First-principles data

formula & system & theory & remark & E$_{IS}$ − E(site⁰) − E(NH$_3$, gas) [eV] \\
\hline
a regular Si-Si bond near the interface of SiO2 on Si(001) (model 2) & 1.9 Å into the Si from interface 1, total charge 0, reaction: Si-Si + NH3 → Si-NH2 + H-Si & r2SCAN & one path at one site in one model; an end point may not be fully relaxed; the path dips below its start; not checked against measurements & 0.07 \\
an O vacancy near the interface of SiO2 on the polar faces of 4H-SiC & 5.2 Å into the amorphous SiO2 from interface 1, the Si face, (0001), of 4H-SiC against SiO2, total charge 0, reaction: Si-Si + NH3 → Si-NH2 + H-Si & r2SCAN+rVV10 & one path at one site in one model; an end point may not be fully relaxed; the path dips below its start; the reactants have a lower arrangement; not checked against measurements & -0.15 \\